Calculated properties

1. Pd solute at the CSL-matched Cu(111)‖Ti(0001) interface, most stable site, one solute atom per 0.66 nm², matched at 4:3 surface cells, rotated by 30°, Ti strained by -0.6% and -0.6%: DFT (r2SCAN) (remark: an idealized interface, with no sites tried inside the Ti) shortest Pd-Ti distance from the solute 2.42 Å, shortest Pd-Cu distance from the solute 2.49 Å, Hirshfeld magnetic moment of the Pd solute 0.00 μB, Voronoi volume of the Pd solute 13.2 Å³